First-principles data

According to HSE06 on r²SCAN geometries, a struck Se lattice atom in Se₂W (2H, bonded to 3 W, 150 atoms at 0 K, r2SCAN+rVV10 lattice, kick [-0.11 -0.89 1 -0.55], 104° off bond, 1.2 Å impact parameter with the Se atom 4.9 Å ahead, one run after a 11.9 eV kick) (remark: not checked against measurements) has an energy stored in the relaxed damage of 6.87 eV.

According to transition-state theory with Eckart tunneling on PW6B95-D3(BJ)//ωB97X-D3(BJ), the gas-phase silylation Ti(CH3)2Cp2 + SiH4 → Ti(SiH3)(CH3)2Cp + CpH (remark: not checked against measurements; part of the path wasn't followed, so the barrier may be higher) has a log10 of the rate constant in cm³ molecule⁻¹ s⁻¹ (100 °C, high-pressure limit) of -42.3, a log10 of the rate constant in cm³ molecule⁻¹ s⁻¹ (200 °C, high-pressure limit) of -36.5, a log10 of the rate constant in cm³ molecule⁻¹ s⁻¹ (300 °C, high-pressure limit) of -32.7 and a log10 of the rate constant in cm³ molecule⁻¹ s⁻¹ (400 °C, high-pressure limit) of -30.0.